Simulation summary

Crystal & System & Method & Remark & Quadrupole coupling C_Q of ¹⁷O [MHz] \\
\hline
amorphous phase of InGaZnO4 (270 K/ps quench) & O atom (bonded to 1 In and 2 Zn at 1.91 to 2.07 Å), sample 4, generated by quenching, no defect introduced & HSE06 on r2SCAN geometries & such values missed their lab check; a learned potential made the glass & 4.76 \\